Computed values

Zr3Zn (Pmmm) was studied in PET-OMat-S (machine-learned potential), where its ΔHf equals -0.11 eV per atom. Within HSE06, orthorhombic Cs4AuBr3 (#65) is found to have a ΔHf of -1.54 eV per atom. Within r²SCAN+SOC, trigonal In4B2As3Sb3 (#156) is found to have a ΔHf of 0.24 eV per atom. monoclinic Sb2PS2 (#12) was studied in r²SCAN+SOC (remark: doubtful: it includes the strain energy of another functional's geometry), where its ΔHf equals -0.18 eV per atom. Within optB86b-vdW, cubic Na4Ca4AsP3 (#215) is found to have a ΔHf of -0.88 eV per atom. rhombohedral ordered Ge0.2Si0.8C (#160) was studied in PET-OMat-S+D3(BJ) (machine-learned potential), where its ΔHf equals -0.18 eV per atom. Within PET-MAD-S 1.6 (machine-learned potential), hexagonal La3CuGeSe7 (#173) is found to have a ΔHf of -1.64 eV per atom. ScRhPt2 (P4/mmm) was studied in PET-MAD-S 1.6 (machine-learned potential), where its ΔHf equals -1.01 eV per atom. cubic BaSr3Pd (#221) was studied in HSE06 (remark: doubtful: it includes the strain energy of another functional's geometry), where its ΔHf equals -0.32 eV per atom. cubic chromium ditelluride (#205) was studied in PBEsol, where its ΔHf equals -0.11 eV per atom. Within BEEF-vdW, rhombohedral Y2Sc2AlN5 (#160) is found to have a ΔHf of -1.56 eV per atom. Within HSE06, In3AlSb2As2 (C2) is found to have a ΔHf of -0.32 eV per atom. cubic CaAlLaGa (#216) was studied in PBEsol+D3, where its ΔHf equals -0.41 eV per atom. Ca2Ta2O7 (C2/m) was studied in r2SCAN, where its ΔHf equals -3.27 eV per atom. orthorhombic ordered Cd0.25Zn0.75O (#38) was studied in PBEsol, where its ΔHf equals -1.30 eV per atom. orthorhombic Cd3SSeTe (#44) was studied in revTPSS, where its ΔHf equals -0.47 eV per atom. Within PBEsol, tetragonal NaCa2SbO (#123) is found to have a ΔHf of -1.68 eV per atom. Within BEEF-vdW, tetragonal Cu2HgTiTe4 (#121) is found to have a ΔHf of -0.21 eV per atom. Within PBEsol, tetragonal LaScCu2O2Te2 (#99) is found to have a ΔHf of -1.77 eV per atom. Within r2SCAN, tetragonal SrScSn (#129) is found to have a ΔHf of -0.68 eV per atom. rhombohedral CaNbP2 (#166) was studied in PBEsol, where its ΔHf equals -0.99 eV per atom. Within PET-OMAD-S (machine-learned potential), trigonal In2Al2PSb3 (#156) is found to have a ΔHf of -0.10 eV per atom. Within LAK, monoclinic ordered Cs0.25Rb0.75Te (#6) (remark: doubtful: it includes the strain energy of another functional's geometry) is found to have a ΔHf of -1.01 eV per atom. monoclinic MgCd2ZnS4 (#6) was studied in LDA, where its ΔHf equals -0.92 eV per atom. Within r2SCAN, tetragonal YAuZn2Ge (#107) is found to have a ΔHf of -0.60 eV per atom. orthorhombic Mg2HgZnTe2Se2 (#25) was studied in r²SCAN+D3(BJ) (remark: doubtful: it includes the strain energy of another functional's geometry), where its ΔHf equals -0.81 eV per atom. Within PET-OMAD-S (machine-learned potential), trigonal Ti6C (#162) is found to have a ΔHf of -0.24 eV per atom. Within vdW-DF-cx, hexagonal TiSiC2 (#186) (remark: doubtful: it includes the strain energy of another functional's geometry) is found to have a ΔHf of -0.14 eV per atom. hexagonal CsNbS2 (#187) was studied in WC (remark: doubtful: it includes the strain energy of another functional's geometry), where its ΔHf equals -1.34 eV per atom. Within r2SCAN, monoclinic Cu2ZnIn2Se2S3 (#8) is found to have a ΔHf of -0.67 eV per atom. Within PBEsol, orthorhombic HgZn2S2Te (#44) is found to have a ΔHf of -0.47 eV per atom. Within HSE06, tetragonal V2Al3 (#83) is found to have a ΔHf of -0.29 eV per atom.